Calculated properties

According to r2SCAN meta-GGA, KAl9O14 (P21/c) has a density of 3.24 g/cm³, an energy above competing phases of 15 meV/atom and a cohesive energy of 6.26 eV/atom. According to r2SCAN+rVV10, Sr(OH)2·2H2O (Cm) has a density of 2.66 g/cm³, an energy above competing phases of 40 meV/atom and a cohesive energy of 3.96 eV/atom. At the r2SCAN meta-GGA level, RbTe (Pbam) shows a density of 4.39 g/cm³, an energy above competing phases of -17 meV/atom and a cohesive energy of 2.53 eV/atom. At the r2SCAN meta-GGA level, NiPdF₆ (R3̄) shows a density of 4.98 g/cm³, an energy above competing phases of -71 meV/atom and a cohesive energy of 3.54 eV/atom. At the r2SCAN+rVV10 level, LaV₂Ru₂Ge (Cmcm) shows a density of 8.06 g/cm³, an energy above competing phases of -67 meV/atom, a cohesive energy of 5.88 eV/atom and a states at Fermi level of 0.22 per eV per atom. According to r2SCAN+U, Li₆Mn₅O₁₂ (C2) has a density of 4.07 g/cm³. At the r2SCAN meta-GGA level, DyAgAs₂ (P4/nmm) shows a density of 8.57 g/cm³, an energy above competing phases of 48 meV/atom and a states at Fermi level of 0.18 per eV per atom. According to GGA-PBE, BaSbCl (Pnma) has a density of 4.43 g/cm³, an energy above competing phases of 77 meV/atom and a cohesive energy of 3.61 eV/atom. According to r2SCAN+rVV10, Cs₂PdI₄ (P4/mmm) has a density of 4.26 g/cm³, an energy above competing phases of 33 meV/atom and a cohesive energy of 2.80 eV/atom. At the GGA-PBE level, BiAsTe (P21/m) shows a density of 7.20 g/cm³, an energy above competing phases of 117 meV/atom, a cohesive energy of 2.66 eV/atom and a states at Fermi level of 0.14 per eV per atom. At the r2SCAN+rVV10 level, CsBr₂ (I4/mmm) shows a density of 3.82 g/cm³, an energy above competing phases of 30 meV/atom and a cohesive energy of 2.64 eV/atom. At the r2SCAN+rVV10 level, K₂LiVBr₆ (C2/m) shows a density of 3.61 g/cm³, an energy above competing phases of -3 meV/atom and a cohesive energy of 3.34 eV/atom. At the r2SCAN meta-GGA level, TlNi₂Se₂ (I4/mmm) (spin-paired calculation) shows a density of 7.92 g/cm³, a cohesive energy of 3.58 eV/atom and a states at Fermi level of 0.90 per eV per atom. According to r2SCAN meta-GGA, NaLiTe (Pnma) has a density of 3.56 g/cm³, an energy above competing phases of -15 meV/atom and a cohesive energy of 2.82 eV/atom. As measured, CuFeS2 (chalcopyrite, I-42d) has a density of 4.088 g/cm³. At the r2SCAN meta-GGA level, copper iron disulfide (Pmc2₁) shows a density of 4.22 g/cm³, an energy above competing phases of 6 meV/atom and a cohesive energy of 4.15 eV/atom. At the r2SCAN meta-GGA level, Li₃Sc₃Nb₂C₄ (R3̄m) shows a density of 3.44 g/cm³, an energy above competing phases of 26 meV/atom, a cohesive energy of 5.54 eV/atom and a states at Fermi level of 0.30 per eV per atom. Measurements on Cu2GeSe3 (Imm2) find a density of 5.57 g/cm³. At the r2SCAN meta-GGA level, copper germanium selenide (I4̄m2) shows a density of 5.49 g/cm³, an energy above competing phases of 117 meV/atom, a cohesive energy of 3.40 eV/atom and a states at Fermi level of 0.48 per eV per atom. At the r2SCAN+U level, β-VO(PO4) (Pnma) shows a density of 3.23 g/cm³ and an energy above competing phases of -64 meV/atom. When InAs (F-43m) is measured, the density is 5.66 g/cm³ (300 K) and the cohesive energy is 145 kcal/mol. At the GGA-PBE level, rock-salt InAs (Fm-3m) shows a density of 6.63 g/cm³, an energy above competing phases of 202 meV/atom, a cohesive energy of 2.68 eV/atom and a states at Fermi level of 0.64 per eV per atom. According to r2SCAN+rVV10, RbFe2Se2S (Cmcm) has a density of 4.29 g/cm³, an energy above competing phases of -7 meV/atom and a cohesive energy of 4.03 eV/atom. At the r2SCAN meta-GGA level, CsGaO2 (I-42d) shows a density of 5.48 g/cm³, an energy above competing phases of 12 meV/atom and a cohesive energy of 4.28 eV/atom. According to GGA-PBE, CaZrIr₄ (F4̄3m) has a density of 14.26 g/cm³, an energy above competing phases of 59 meV/atom, a cohesive energy of 6.81 eV/atom and a states at Fermi level of 0.49 per eV per atom. At the r2SCAN meta-GGA level, NaGaCr₂O₈ (C2/m) shows a density of 3.43 g/cm³, an energy above competing phases of -32 meV/atom and a cohesive energy of 4.73 eV/atom. Experiment gives KBrO3 (R3m) a density of 3.25 g/cm³. According to r2SCAN meta-GGA, potassium bromate (R3m) has a density of 3.28 g/cm³, an energy above competing phases of 145 meV/atom and a cohesive energy of 2.81 eV/atom.